Formula; System; Method; Ground-state multiplicity
gaseous CoCl2(thf)⁺; cation of: dichloro(tetrahydrofuran)cobalt; ωB97M-V//ωB97X-D3(BJ); 5